First-principles data

| formula | space group | functional | remark | longitudinal wave velocity of the polycrystalline aggregate [km s⁻¹] | transverse acoustic velocity v_T in polycrystalline form [km s⁻¹] | Debye temperature from elastic wave velocities [K] |
|---|---|---|---|---|---|---|
| Cd2Mg2SeTe3 | No. 5 | DFT (PBEsol) | - | 3.498 | 1.662 | 175.4 |
| BiLi4Sb3Sr4 | No. 107 | HSE12 | - | 3.825 | 2.324 | 251.7 |
| CoPtNi4 | Cmmm | DFT (PBEsol) | - | 5.689 | 3.084 | 457.0 |
| AsNbO8Yb2 | No. 119 | DFT (PBEsol) | - | 5.723 | 2.833 | 401.0 |
| H6Rb3Rh | No. 225 | PET-OMat-S+D3(BJ) (machine-learned potential) | - | 3.578 | 2.095 | 274.1 |
| C4CoNb3 | No. 221 | HSE06 hybrid DFT | - | 8.684 | 5.117 | 767.8 |
| Co2Ni4Pt3 | No. 12 | DFT (PBEsol) | - | 5.231 | 2.754 | 399.3 |
| Cu4Ni7PdSn4 | No. 47 | DFT (PBEsol) | - | 4.981 | 2.384 | 338.4 |
| MnPt5 | No. 12 | DFT (PBEsol) | not the ground state | 4.336 | 2.066 | 282.2 |
| In3Ga3P4Sb2 | Cm | MACE-MPA-0 (machine-learned potential) | - | 4.463 | 2.402 | 267.8 |
| GeNi4Pd4Sn3 | No. 8 | DFT (PBEsol) | - | 4.592 | 2.098 | 286.4 |
| Mg3OSn2Sr3 | No. 1 | DFT (PBEsol) | - | 3.966 | 2.316 | 259.4 |